cubic CuNi4Sc in F-43m, no. 216 | TM | D(E) averaged from about 0.2 eV below to about 0.2 eV above EF 1.032 states/eV per atom
hexagonal BaGaPt in P-6m2, no. 187 | BLYP | volume 29 Å³ per atom
monoclinic AlBiO3 in C2/m, no. 12, -1% biaxial strain in the (001) plane | DFT (r2SCAN) (remark: without LO-TO splitting) | highest optical phonon frequency at Γ 660 cm^-1
Y2C3N6 in C2/m, -1.5% biaxial strain in the (001) plane | DFT-LDA | calculated lowest direct bandgap 2.458 eV
orthorhombic Au3Pt in Pmm2, no. 25 | PET-OMAD-S (machine-learned potential) | volume 16 Å³ per atom
trigonal GeW2 in P-3m1, no. 164 | DFT-LDA | volume 16 Å³ per atom
monoclinic BaPo3SSr5Te2 in Cm, no. 8 | DFT (r2SCAN) | formation enthalpy -2.0 eV per atom
monoclinic Br5ILi2Te in Cm, no. 8 | MACE-MPA-0+D3(BJ) (machine-learned potential) | volume 29 Å³ per atom
cubic FeIr7 in Fm-3m, no. 225 | SevenNet-l3i5 (machine-learned potential) (remark: not the ground state) | B0 321 GPa
rhombohedral ordered In0.4Al0.6P0.8Sb0.2 in R3m, no. 160 | PET-OMat-S (machine-learned potential) | minimum optical phonon frequency ω_min at the Γ point (imaginary modes negative) 39.93 cm^-1
tetragonal Ag3ScY2 in P4/mmm, no. 123 | DFT (PBEsol) | minimum optical phonon frequency ω_min at the Γ point (imaginary modes negative) 66.59 cm^-1 | phonon-induced electrical resistivity parallel to the basal plane at 300 K 20.93 uOhm cm | phonon-induced electrical resistivity in the c direction at 300 K 23.87 uOhm cm | electron-phonon coupling parameter 0.341 | electronic MFP λe (T = 300 K) 6.097 nm
monoclinic Cl2I4K2Sn in C2/m, no. 12 | PBE0 | calculated lowest direct bandgap 2.428 eV
Ca2Al2O5 in Fmmm | hybrid DFT (HSE06) | volume 11 Å³ per atom
tetragonal SbSc2 in P4/nmm, no. 129 | hybrid DFT (HSE06) | D(E) averaged from about 0.2 eV below to about 0.2 eV above EF 0.695 states/eV per atom
Hg3ZnSe2Te2 in R3m | PET-MAD-S 1.6 (machine-learned potential) | elastic modulus C44 13.45 GPa | isotropic Poisson ratio (VRH) 0.352 | longitudinal sound velocity vl (polycrystalline) 2.941 km s⁻¹ | transverse sound velocity vt of the polycrystalline aggregate 1.407 km s⁻¹ | Debye temperature from elastic constants 150.3 K
BaSr2In3Sn3H3 in R3 | DFT-LDA | hole conductivity effective mass (directional harmonic mean) 0.099 m₀ | BaInSnH–SrInSnH mixing energy (P3m1 endmembers as reference) 0.037 meV per atom
rhombohedral Br6GeK2Pb in R3, no. 146 | DFT (PBEsol) | formation enthalpy -1.3 eV per atom
Ba2BO3Br in P-3m1 | HISS+SOC | B0 49 GPa
AlB2-type B2Cr | DFT (PBEsol) | net magnetic moment μ 0.2 μB per atom
monoclinic Pd3Pt6ScY2 in C2/m, no. 12 | PET-OMat-S (machine-learned potential) | transverse sound velocity vt of the polycrystalline aggregate 2.173 km s⁻¹ | Debye temperature from elastic constants 281.6 K
trigonal ordered Ta0.5Nb1.5CP in P3m1, no. 156 | DFT (PBEsol) (remark: without LO-TO splitting) | highest optical phonon frequency at Γ 637 cm^-1
hexagonal Ag2Au3Ba in P6/mmm, no. 191 | SCAN (remark: doubtful: it includes the strain energy of another functional's geometry) | formation enthalpy -0.4 eV per atom
trigonal AlIn2P3 in P-3m1, no. 164, -3% biaxial strain in the (0001) plane | DFT (r2SCAN) | calculated band gap 0.0 eV
trigonal AgH6RhTl2 in P-3m1, no. 164 | LAK | formation enthalpy 0.0 eV per atom